Calculated properties

LiNO3 in No. 167, +2.25% uniaxial strain along [11-20], other dimensions held by PBEsol → calculated smallest direct gap 3.361 eV
InLiO2 in No. 156, on the lattice of LiGaO2 by HSE06@PBE → calculated smallest direct gap 1.945 eV
AlInN3Y in No. 107, at 7.5 GPa by LDA → calculated smallest direct gap 0.806 eV
MoS4Se4W3 in No. 8 by PBE0@PBE → calculated smallest direct gap 2.482 eV